Within DFT (PBEsol), the (100) surface plane of orthorhombic GaIn2NAs2 in No. 44 (3.8 Å film) is found to have a γ_surf of 0.39 J/m2.
Within MACE-MPA-0 (machine-learned potential), the (001) surface of W2Mo in I4/mmm (4.7 Å film) is found to have a γ_surf of 4.00 J/m2.
Within DFT (PBEsol), the (010) surface plane of orthorhombic hafnium zirconate in No. 59 (7.2 Å film) (remark: doubtful: it includes the strain energy of another functional's geometry) is found to have a γ_surf of 1.11 J/m2.
The (11-20) surface plane of wurtzite boron nitride (7.6 Å film) was studied in DFT (PBE) (remark: doubtful: it includes the strain energy of another functional's geometry), where its γ_surf equals 2.19 J/m2.
The (100) surface of TiMo in Cmmm (6.4 Å film) was studied in PET-OMat-S (machine-learned potential), where its γ_surf equals 2.31 J/m2.
Within optB88-vdW, the (100) surface plane of C11b tungsten silicide (8.1 Å film) (remark: doubtful: it includes the strain energy of another functional's geometry) is found to have a γ_surf of 2.75 J/m2.
Within DFT (PBE), the (101) surface plane of tetragonal TaP4 in No. 123 (8.1 Å film) (remark: doubtful: it includes the strain energy of another functional's geometry) is found to have a γ_surf of 0.79 J/m2.
The (001) surface of Mo in Im-3m (6.3 Å film) was studied in SevenNet-l3i5 (machine-learned potential), where its γ_surf equals 3.13 J/m2. Measurements on Mo (bcc, Im-3m) find a mean surface energy of 2.2 J/m².
Within PET-OMat-S (machine-learned potential), the (100) surface plane of orthorhombic Ga2InN3 in No. 36 (9.9 Å film) is found to have a γ_surf of 1.51 J/m2.
The (001) surface plane of tetragonal IrNa4O4 in No. 87 (7.0 Å film) was studied in SevenNet-l3i5 (machine-learned potential), where its γ_surf equals 0.43 J/m2.
Within rev-vdW-DF2, the (110) surface plane of tetragonal WGeSi in No. 107 (11.5 Å film) (remark: doubtful: it includes the strain energy of another functional's geometry) is found to have a γ_surf of 2.19 J/m2.
Within rigid-ion Morse (force field), the (11-20) surface plane of rhombohedral AlScMgO4 in No. 160 (4.9 Å film) is found to have a γ_surf of 1.73 J/m2.
The (11-20) surface plane of rhombohedral Si2CGe in No. 160 (8.4 Å film) was studied in PBE+D3(BJ) (remark: doubtful: it includes the strain energy of another functional's geometry), where its γ_surf equals 0.75 J/m2.
The (100) surface plane of tetragonal NbTaTe8 in No. 89 (19.4 Å film) was studied in DFT (PBE) (remark: doubtful: it includes the strain energy of another functional's geometry), where its γ_surf equals 0.02 J/m2.
The (100) surface plane of tetragonal tungsten digermanide in No. 139 (8.3 Å film) was studied in PET-OMAD-S (machine-learned potential), where its γ_surf equals 2.12 J/m2.
Within DFT (PBEsol), the (010) surface of In6As5Sb in Cm (6.5 Å film) is found to have a γ_surf of 0.58 J/m2.